Calculated properties

vdW-DF gives a two-dimensional structure of 2H-vanadium(IV) sulfide in P63/mmc, hexagonal (1 layer) a net moment of 0.3 μB per atom.